Calculations on polar orthorhombic (Pca21) Hf0.5Zr0.5O2 with Y on 12.5% of the cation sites, Ti on 6.25% of the cation sites and compensating vacancies on 3.12% of the O sites (stress-free, one quasi-random Hf13Zr13Y4Ti2O62 cell, uniform polarization reversal with oxygen crossing the cation planes, through Pbcm) with r2SCAN (remark: the same calculation in r2SCAN+rVV10 missed its lab check; real films switch at far lower fields) yield a theoretical intrinsic coercivity from the steepest slope of the polarization-reversal path, forward of 15.7 MV/cm and an intrinsic Ec from the steepest slope of the path (backward) of 22.1 MV/cm.
Calculations on lutetium-doped wurtzite GaN (41.7% of cation sites) (stress-free, one quasi-random Ga28Lu20N48 cell, uniform polarization reversal through the layered hexagonal structure) with PBEsol (remark: the same calculation in r2SCAN+rVV10 missed its lab check; real films switch at far lower fields) yield a theoretical intrinsic coercivity from the steepest slope of the polarization-reversal path, forward of 16.0 MV/cm and an intrinsic Ec from the steepest slope of the path (backward) of 17.4 MV/cm.
Calculations on orthorhombic Pca2_1 Hf0.5Zr0.5O2 with Gd and Ge on 6.25% and 3.12% of the cation sites and compensating V_O on 1.56% of the O sites (stress-free, one quasi-random Zr15Hf14Gd2GeO63 cell, uniform polarization reversal with the polar and spacer layers swapping roles) with r2SCAN+rVV10 (remark: this method missed its lab check; real films switch at far lower fields) yield a theoretical intrinsic coercivity from the steepest slope of the polarization-reversal path, forward of 7.5 MV/cm and an intrinsic Ec from the steepest slope of the path (backward) of 6.1 MV/cm.
Calculations on boron-doped wurtzite Al0.75Sc0.25N (8.33% of cation sites) ((0001) film at -1% biaxial strain, one quasi-random Al32Sc12B4N48 cell, uniform polarization reversal through the layered hexagonal structure) with LDA (remark: the same calculation in r2SCAN+rVV10 missed its lab check; real films switch at far lower fields) yield a theoretical intrinsic coercivity from the steepest slope of the polarization-reversal path, forward of 22.1 MV/cm and an intrinsic Ec from the steepest slope of the path (backward) of 23.0 MV/cm.
Calculations on polar orthorhombic (Pca21) HfO2 with Te on 12.5% of the cation sites (stress-free, one quasi-random Hf28Te4O64 cell, uniform polarization reversal with oxygen crossing the cation planes, through Pbcm) with r2SCAN (remark: the same calculation in r2SCAN+rVV10 missed its lab check; real films switch at far lower fields) yield a theoretical intrinsic coercivity from the steepest slope of the polarization-reversal path, forward of 19.6 MV/cm and an intrinsic Ec from the steepest slope of the path (backward) of 20.6 MV/cm.
Calculations on polar orthorhombic (Pca21) ZrO2 with Be on 3.12% of the cation sites and compensating vacancies on 1.56% of the O sites (stress-free, one quasi-random Zr31BeO63 cell, uniform polarization reversal with oxygen crossing the cation planes, through Pbcm) with r2SCAN (remark: the same calculation in r2SCAN+rVV10 missed its lab check; real films switch at far lower fields) yield a theoretical intrinsic coercivity from the steepest slope of the polarization-reversal path, forward of 22.9 MV/cm and an intrinsic Ec from the steepest slope of the path (backward) of 13.8 MV/cm.
Calculations on polar orthorhombic ZrO2 doped with 6.25% Ge (cation-site basis), dopant-ordered by filling adjacent cation planes perpendicular to the Pca2_1 c axis in turn (stress-free, Zr30Ge2O64 cell, uniform polarization reversal through the tetragonal structure) with r2SCAN (remark: the same calculation in r2SCAN+rVV10 missed its lab check; real films switch at far lower fields) yield a theoretical intrinsic coercivity from the steepest slope of the polarization-reversal path, forward of 6.9 MV/cm and an intrinsic Ec from the steepest slope of the path (backward) of 7.0 MV/cm.
With LDA, we obtain for gadolinium-doped Hf0.5Zr0.5O2 in the polar Pca2_1 phase, Gd on 6.25% of cation sites with compensating V_O on 1.56% of O sites (stress-free, one quasi-random Hf15Zr15Gd2O63 cell, uniform polarization reversal with oxygen crossing the cation planes, through Pbcm) (remark: the same calculation in r2SCAN+rVV10 missed its lab check; real films switch at far lower fields) a theoretical intrinsic coercivity from the steepest slope of the polarization-reversal path, forward of 17.8 MV/cm and an intrinsic Ec from the steepest slope of the path (backward) of 16.6 MV/cm.
With r2SCAN+rVV10, we obtain for lanthanum-doped wurtzite AlN (16.7% of cation sites) ((0001) film at +1% biaxial strain, one quasi-random Al40La8N48 cell, uniform polarization reversal through the layered hexagonal structure) (remark: this method missed its lab check; real films switch at far lower fields) a theoretical intrinsic coercivity from the steepest slope of the polarization-reversal path, forward of 36.5 MV/cm and an intrinsic Ec from the steepest slope of the path (backward) of 34.6 MV/cm.
With PBEsol, we obtain for polar orthorhombic (Pca21) Hf0.5Zr0.5O2 with Ce on 6.25% of the cation sites ((001) film at +2% biaxial strain, one quasi-random Hf15Zr15Ce2O64 cell, uniform polarization reversal with oxygen crossing the cation planes, through Pbcm) (remark: the same calculation in r2SCAN+rVV10 missed its lab check; real films switch at far lower fields) a theoretical intrinsic coercivity from the steepest slope of the polarization-reversal path, forward of 15.0 MV/cm and an intrinsic Ec from the steepest slope of the path (backward) of 15.0 MV/cm.
Calculations on polar orthorhombic (Pca21) Hf0.5Zr0.5O2 with Y on 12.5% of the cation sites and compensating vacancies on 3.12% of the O sites (stress-free, one quasi-random Hf14Zr14Y4O62 cell, uniform polarization reversal with oxygen crossing the cation planes, through Pbcm) with r2SCAN (remark: the same calculation in r2SCAN+rVV10 missed its lab check; real films switch at far lower fields) yield a theoretical intrinsic coercivity from the steepest slope of the polarization-reversal path, forward of 22.1 MV/cm and an intrinsic Ec from the steepest slope of the path (backward) of 29.7 MV/cm.
Calculations on orthorhombic Pca21 HfO2 in which Y takes 12.5% of the metal sites by filling one adjacent metal plane after another normal to the a axis and 3.12% of the O atoms are removed to balance the charge (stress-free, Hf28Y4O62 cell, uniform polarization reversal with the polar and spacer layers swapping roles) with LDA (remark: the same calculation in r2SCAN+rVV10 missed its lab check; real films switch at far lower fields) yield a theoretical intrinsic coercivity from the steepest slope of the polarization-reversal path, forward of 8.3 MV/cm and an intrinsic Ec from the steepest slope of the path (backward) of 7.0 MV/cm.
With PBEsol, we obtain for indium-doped ZrO2 in the polar Pca2_1 phase, In on 6.25% of cation sites with compensating V_O on 1.56% of O sites (stress-free, one quasi-random Zr30In2O63 cell, uniform polarization reversal with oxygen crossing the cation planes, through Pbcm) (remark: the same calculation in r2SCAN+rVV10 missed its lab check; real films switch at far lower fields) a theoretical intrinsic coercivity from the steepest slope of the polarization-reversal path, forward of 16.9 MV/cm and an intrinsic Ec from the steepest slope of the path (backward) of 15.0 MV/cm.
Calculations on polar orthorhombic (Pca21) ZrO2 with Al on 6.25% of the cation sites and compensating vacancies on 1.56% of the O sites (stress-free, one quasi-random Zr30Al2O63 cell, uniform polarization reversal with the polar and spacer layers swapping roles) with PBEsol (remark: the same calculation in r2SCAN+rVV10 missed its lab check; real films switch at far lower fields) yield a theoretical intrinsic coercivity from the steepest slope of the polarization-reversal path, forward of 4.9 MV/cm and an intrinsic Ec from the steepest slope of the path (backward) of 2.5 MV/cm.
Calculations on wurtzite ZnO with Mg on 8.33% of the cation sites (stress-free, one quasi-random Zn44Mg4O48 cell, uniform polarization reversal through the layered hexagonal structure) with r2SCAN+rVV10 (remark: this method missed its lab check; real films switch at far lower fields) yield a theoretical intrinsic coercivity from the steepest slope of the polarization-reversal path, forward of 16.4 MV/cm and an intrinsic Ec from the steepest slope of the path (backward) of 16.3 MV/cm.
Calculations on HfO2:(In,Nb) in the polar Pca2₁ phase, on 6.25% and 6.25% of cation sites respectively (stress-free, one quasi-random Hf28In2Nb2O64 cell, uniform polarization reversal with oxygen crossing the cation planes, through Pbcm) with r2SCAN (remark: the same calculation in r2SCAN+rVV10 missed its lab check; real films switch at far lower fields) yield a theoretical intrinsic coercivity from the steepest slope of the polarization-reversal path, forward of 17.9 MV/cm and an intrinsic Ec from the steepest slope of the path (backward) of 17.5 MV/cm.